Calculated properties

r2SCAN predicts that MgZnS2 (Pna21) (at 600 K) has a lattice thermal conductivity along the a axis of 5.5 W/(m·K), a phonon thermal conductivity along b of 5.7 W/(m·K) and a lattice thermal conductivity along the c axis of 6.2 W/(m·K).

r2SCAN+U gives gillespite-type BaCrSi4O10 a net spin moment of 0.00 μ_B/atom.

r2SCAN and r2SCAN+rVV10 predicts that diindium pentatelluride (I4/m) has a static relative permittivity of 21.4.

HSE06 + SOC predicts that free carriers (electrons) in Ca2HfZrN4 (P2/m) has a peak thermoelectric power factor per relaxation time at 300 K of 9.9 ×10¹⁰ W/(m K² s), a peak thermoelectric power factor per relaxation time at 600 K of 28 ×10¹⁰ W/(m K² s) and a peak thermoelectric power factor per relaxation time at 900 K of 50 ×10¹⁰ W/(m K² s).

r2SCAN gives Ca3Hf2ZrN6 (C2/m) a √⟨u²⟩ per Cartesian component for Ca at 298 K of 0.064 Å, a √⟨u²⟩ per Cartesian component for Hf at 298 K of 0.057 Å, a √⟨u²⟩ per Cartesian component for Zr at 298 K of 0.058 Å and a √⟨u²⟩ per Cartesian component for N at 298 K of 0.065 Å.

HSE06 + SOC gives p-type carriers in CuIn3P2Te2 (P-4m2) a Seebeck coefficient (1e+18 cm⁻³ doping, 600 K) of 513 μV/K, a Seebeck coefficient (1e+19 cm⁻³ doping, 600 K) of 325 μV/K, a Seebeck coefficient (1e+20 cm⁻³ doping, 600 K) of 178 μV/K and a Seebeck coefficient (1e+21 cm⁻³ doping, 600 K) of 79 μV/K.

r2SCAN + SOC gives holes in SrCaAgBi (F-43m) (remark: The undoped crystal's own electrons and holes change the coefficient by 10 μV/K or more up to 10¹⁹ per cm³ at 300 K, up to 10²⁰ at 600 K and up to 10²⁰ at 900 K, and the second set's often at heavier doping and lower temperature too. Those values, of which some even have their sign reversed, hang on the gap, and on giving electrons and holes the same relaxation time. r2SCAN usually makes a gap too narrow. HSE06 gives these bands a gap of 0.05 eV) a peak τ-scaled power factor σS²/τ at 300 K under the constraint abs(S) ≥ 100 μV K⁻¹ of 14 ×10¹⁰ W/(m K² s) and a peak τ-scaled power factor σS²/τ at 600 K under the constraint abs(S) ≥ 100 μV K⁻¹ of 61 ×10¹⁰ W/(m K² s).

r2SCAN predicts that Ag2CuF4 (Cmmm) (remark: has imaginary modes) has a largest imaginary phonon frequency of -202 cm-1, a phonon cut-off frequency ν_max of 510 cm-1 and a zone-center wavenumber ν_LO of the highest longitudinal mode of 510 cm-1.

r2SCAN gives Zn3GaB6PO12 (R3m) a frequency of the highest polar LO mode of 1171 cm-1.

r2SCAN+rVV10 and r2SCAN gives defect chalcopyrite cadmium indium telluride a maximum e_33 over all directions of 0.19 C/m², a largest longitudinal piezoelectric charge coefficient of 4.6 pC/N, a maximum shear piezoelectric response d_shear of 9.0 pC/N, an unsigned hydrostatic piezo coefficient d_h of 0.0 pC/N, a highest longitudinal piezoelectric coefficient g of 44.5 mV m/N and a maximum thickness-mode electromechanical coupling coefficient k_t² of 0.6 %.

HSE06 + SOC predicts that free carriers (electrons) in strontium scandate (Fd-3m) has a Seebeck coefficient (1e+18 cm⁻³ doping, 600 K) of -624 μV/K, a Seebeck coefficient (1e+19 cm⁻³ doping, 600 K) of -426 μV/K, a Seebeck coefficient (1e+20 cm⁻³ doping, 600 K) of -235 μV/K and a Seebeck coefficient (1e+21 cm⁻³ doping, 600 K) of -85 μV/K.

r2SCAN gives t-CPPD (Ca2P2O7·2H2O) (at a temperature of 300 K) a frequency below which phonons contribute 50% of κ_L of 58 cm-1 and a frequency below which phonons contribute 90% of κ_L of 165 cm-1.

r2SCAN+rVV10 and r2SCAN gives MgInAlTe4 (I-4) a wavenumber ν̃ of the most intense IR line of 239 cm-1, an absolute infrared intensity of the most intense band of 519 km/mol, a total infrared intensity of 1643 km/mol and a frequency of the highest polar LO mode of 341 cm-1.

PBEsol+U gives güggenite (Cu2MgO3) a static relative permittivity of 14.1.

r2SCAN+rVV10 and r2SCAN gives Mg2HgZnSe4 (I-42m) (remark: signs depend on the cell's orientation) a piezoelectric stress coefficient e14 of -0.21 C/m² and a piezoelectric stress coefficient e36 of -0.25 C/m².

r2SCAN gives Hf2ZrN (Cmmm) an intraband plasma frequency Ω_p of 3.7 eV, a v_F,rms of 0.49 ×10⁶ m/s, a density of states at the Fermi level for both spins of 0.39 per eV per atom, a λ_ep of 0.30, an electron-phonon coupling parameter for transport of 0.35 and a median phonon energy weighted by α_tr²F(ω)/ω of 20 meV.

r2SCAN+rVV10 gives CsLuCdTe3 (Cmcm) a ΔE_hull of 0.0 meV/atom, a crystal binding energy relative to isolated atoms of 3.61 eV/atom, a D_calc of 6.16 g/cm3 and a ΔE_f with SOC of -1.232 eV/atom. Experiment gives it a density of 6.106 g/cm³ (orthorhombic, X-ray density).

r2SCAN + SOC predicts that LuIr3B2 (P6/mmm) (remark: The undoped crystal's own electrons and holes change the coefficient by 10 μV/K or more up to 10²¹ per cm³ at 300 K, up to 10²¹ at 600 K and up to 10²¹ at 900 K, and the second set's often at heavier doping and lower temperature too. Those values, of which some even have their sign reversed, hang on the overlap, and on giving electrons and holes the same relaxation time. r2SCAN can close a real gap) has a Seebeck coefficient S of the undoped material at 300 K of -11 μV/K, a Seebeck coefficient S of the undoped material at 600 K of -21 μV/K and a Seebeck coefficient S of the undoped material at 900 K of -29 μV/K.

r2SCAN+U predicts that Mn2SnO4 (Imma) (at 300 K) has a median mean free path of heat carriers of 110 nm, a median group speed of heat-conducting phonon modes of 3.2 km s⁻¹ and a median relaxation time of heat-carrying phonons of 32 ps.

r2SCAN predicts that AlB2-type titanium diboride (P6/mmm) has a temperature coefficient of resistivity at 300 K of 0.55 % per K, a ρ(77 K) of 0.18 uOhm cm, a 8 nm wire resistivity at 300 K along the best of three axes of 30 uOhm cm, a current-weighted carrier mean free path ℓ (300 K) of 38 nm, a Drude momentum relaxation time at 300 K of 52 fs and an electronic thermal conductivity from the Wiedemann–Franz law at 300 K of 110 W/(m·K).

r2SCAN + SOC predicts that holes in Ga2AlTe3 (C2/m) has a peak thermoelectric power factor per relaxation time at 300 K of 6.7 ×10¹⁰ W/(m K² s), a peak thermoelectric power factor per relaxation time at 600 K of 14 ×10¹⁰ W/(m K² s) and a peak thermoelectric power factor per relaxation time at 900 K of 22 ×10¹⁰ W/(m K² s).

HSE06 + SOC gives Ag2BiO3 (Pnn2) a thermopower of the undoped material at 900 K assuming DOS-proportional scattering of 758 μV/K.

r2SCAN predicts that Ca3AlP3 (Pnma) (at a temperature of 600 K) has a median velocity of phonons carrying heat along the best-conducting direction of 2.1 km s⁻¹ and a κ-weighted median phonon lifetime for transport along the most conductive direction of 2.0 ps.

HSE06 + SOC predicts that electrons in BiSbTe (Pnma) has a Seebeck coefficient (1e+18 cm⁻³ doping, 600 K) of -21 μV/K, a Seebeck coefficient (1e+19 cm⁻³ doping, 600 K) of -28 μV/K, a Seebeck coefficient (1e+20 cm⁻³ doping, 600 K) of -88 μV/K and a Seebeck coefficient (1e+21 cm⁻³ doping, 600 K) of -63 μV/K.